Simulation summary

PBEsol gives monoclinic SiGe [Cc] (-3% equibiaxial strain in (010), other strain components zero) a mean nearest-neighbor separation of 2.335 Å, a shortest Ge–neighbor distance in the first coordination shell of 2.345 Å and a maximum first-shell bond length around germanium of 2.417 Å.
PET-OMat-S (machine-learned potential) gives C40 niobium disilicide (under uniaxial strain of -1.5% in the [11̄00] direction) an energy relative to the unstrained structure of 3.064 meV/atom and a uniaxial tensile stress (negative in compression) of -4.552 GPa.
MACE-MPA-0 (machine-learned potential) gives Sc2PI3 [P4/mmm] a bulk modulus B_0 of 40 GPa.
PBEsol gives Mn3PtNi2Sb3 [P3m1] (-1% biaxial strain in the (0001) plane) a volume of 17.2 Å3/atom.